Calculated properties

Au₂Ag (I4/mmm, tetragonal)
functional: DFT-PBEsol
V/N: 16.8 Å³/atom

distrontium cuprate (Sr₂CuO₃) (Immm, orthorhombic), Si substituting for Cu, substitution level 1/5
functional: PBEsol+DMFT
largest paramagnetic-state d-shell local moment at long times: 0.011 Bohr magnetons
max. instantaneous d moment: 0.267 Bohr magnetons

Mg₄GaSn (P4/mmm, tetragonal)
functional: DFT-PBEsol
bulk elastic modulus: 43 GPa

VPtB (Cmcm), (001) surface, 10.2 Å film
functional: DFT-HSE06
calculated energy band gap: 0.00 eV

Zr₂Sn₃S₅Se₅ (P3m1, trigonal), neutral missing Zr atom (next to 3 S and 3 Se), 45-atom simulation cell, with respect to the elemental phases
functional: HSE06+D3(BJ)
remark: doubtful: it includes the strain energy of another functional's geometry
ΔE_f: 7.26 eV

(001)-oriented Pt₂AuAg₈ surface (C2/m, monoclinic), thickness t = 6.1 Å
functional: DFT-HSE06
calculated energy band gap: 0.00 eV

Cr3NbTi2N6 (P3m1)
functional: DFT-r2SCAN
D(E) averaged from about 0.4 eV below to about 0.4 eV above E_F: 0.262 states/eV per atom
spin polarization P close to the Fermi level: -28.58 %
maximum local spin moment: 2.533 Bohr magnetons

Mg₇In₂Ga (P3m1, trigonal), neutral missing Ga atom, 70-atom simulation cell, with respect to the elemental phases
functional: DFT-r2SCAN
ΔE_f: 1.25 eV

MnFeAl (P4/nmm)
functional: rev-vdW-DF2
D(E) averaged from about 0.2 eV below to about 0.2 eV above E_F: 1.034 states/eV per atom
spin polarization P close to the Fermi level: 33.18 %
maximum local spin moment: 1.684 Bohr magnetons

MnFe₂Ga (Fm3̄m, cubic)
functional: MACE-MPA-0 (machine-learned potential)
remark: not the ground state
V/N: 11.9 Å³/atom

Ca₂MnBr₆ (C2/m, monoclinic), free-standing 2D crystal, layer number N = 1
functional: DFT (LDA)
ionisation energy: 6.37 eV

Ba₂CoSi₂O₇ (P4̄2₁m, tetragonal)
functional: DFT-PBEsol
maximum local spin moment: 2.446 Bohr magnetons

La2Ir4CuGa3 (P-4m2)
functional: vdW-DF
D(E) averaged from about 0.4 eV below to about 0.4 eV above E_F: 0.456 states/eV per atom

(100)-oriented HfTi₂Si₂ surface (P4/mbm, tetragonal), thickness t = 6.9 Å
functional: r2SCAN+SOC
surface energy: 2.52 J/m^2

indium (In) (P6₃/m, hexagonal)
functional: DFT-HSE06
D(E) averaged from about 0.4 eV below to about 0.4 eV above E_F: 0.434 states/eV per atom

Zr₅Ru₆Al (Immm, orthorhombic), neutral missing Zr atom (site 3 of 3), 24-atom simulation cell, with respect to the elemental phases
functional: rev-vdW-DF2
remark: doubtful: it includes the strain energy of another functional's geometry
ΔE_f: 4.68 eV

Mg₃RuPd₂InGe₂ (Amm2, orthorhombic)
functional: DFT-PBEsol
longitudinal sound velocity v_l (polycrystalline): 4.717 km s⁻¹
transverse acoustic velocity v_T in polycrystalline form: 2.373 km s⁻¹
elastic-constant Debye temperature T_D: 310.5 K

Pb4SnS3Se2 (Cm)
functional: DFT-HSE06
calculated energy band gap: 0.76 eV

(111)-oriented fluorite-type neptunium dihydride surface, thickness t = 8.9 Å
functional: DFT-PBEsol
remark: not the ground state
height difference between the highest and lowest nuclei in the film: 7.673 Å
minimum nearest-neighbour distance: 2.181 Å

Pt₂SSe₃, neutral antisite Pt on the Se sublattice (site 1 of 2) in a sheet, 24-atom simulation cell, with respect to the elemental phases
functional: DFT-r2SCAN
ΔE_f: 2.06 eV

BaTiF₅ (C2/c, monoclinic), neutral missing F atom (site 2 of 3), 42-atom simulation cell
functional: DFT-HSE06
calculated width of the largest electronic gap close to E_F: 4.077 eV
calculated gap between the highest occupied and lowest unoccupied levels: 1.281 eV
net spin magnetization integrated over the cell: 7 Bohr magnetons
maximum local spin moment: 1.577 Bohr magnetons

Nb₂Mo₂AlC₃ (P6₃/mmc, hexagonal), Cd substituting for Al, with 25% cadmium
functional: v2-sregTM
D(E) averaged from about 0.4 eV below to about 0.4 eV above E_F: 0.434 states/eV per atom

(110)-oriented fcc ruthenium monohydride surface, thickness t = 5.6 Å
functional: DFT-HSE06
D(E) averaged from about 0.2 eV below to about 0.2 eV above E_F: 0.380 states/eV per atom

HfMo₂Ga₂ (P4/mbm, tetragonal)
functional: DFT-r2SCAN
D(E) averaged from about 0.2 eV below to about 0.2 eV above E_F: 0.337 states/eV per atom